{"compound": "LaYH2Cl4", "space_group": "#187", "method": "r2SCAN+rVV10", "Bader partial charge averaged over La sites [e]": 1.96, "Bader partial charge averaged over Y sites [e]": 2.11, "Bader partial charge averaged over H sites [e]": -0.61, "Bader partial charge averaged over Cl sites [e]": -0.72}